- IrNiCu in P3m1: vdW-DF2 net magnetic moment 0.25 μB per atom
- TiTaCoAl in Pmmm: DFT (PBE) lattice constant a 3.598 Å, lattice constant b 3.997 Å, lattice constant c 4.136 Å, density 8.787 g/cm³, mean distance to the nearest neighbour 2.689 Å, shortest distance from Ti to its first shell of neighbours 2.689 Å